DFT results

orthorhombic TaNbRh₂In [#63] by r2SCAN+rVV10 (remark: doubtful: it includes the strain energy of another functional's geometry) → energy of mixing from Ta2Rh2In and Nb2Rh2In in the I4/mmm structure 3.527 meV/atom